r2SCAN predicts that monoclinic ordered W₀.₅Mo₀.₅S₃ (space group P2₁, no. 4) (remark: doubtful: it includes the strain energy of another functional's geometry) has an enthalpy of formation of -0.43 eV per atom. r2SCAN+D4 predicts that hexagonal AlGaIn₂Se₆ (space group P-6m2, no. 187) (remark: doubtful: it includes the strain energy of another functional's geometry) has an enthalpy of formation of -0.62 eV per atom. r2SCAN predicts that hexagonal MoSiC₂ (space group P6₃mc, no. 186) (remark: doubtful: it includes the strain energy of another functional's geometry) has an enthalpy of formation of 0.21 eV per atom. LDA gives orthorhombic FeNaAsO₄ (space group Pnma, no. 62) (remark: not the ground state; doubtful: it includes the strain energy of another functional's geometry) an enthalpy of formation of -1.53 eV per atom. vdW-DF2 predicts that hexagonal CdSnS₂ (space group P-6m2, no. 187) has an enthalpy of formation of -0.54 eV per atom. LDA gives rhombohedral PbSiCSn (space group R3m, no. 160) an enthalpy of formation of 0.48 eV per atom. r2SCAN predicts that orthorhombic CoPtFe₂ (space group Cmmm, no. 65) (remark: doubtful: it includes the strain energy of another functional's geometry) has an enthalpy of formation of -0.12 eV per atom. PW91 gives BaTiCO (space group P3m1) an enthalpy of formation of -1.22 eV per atom.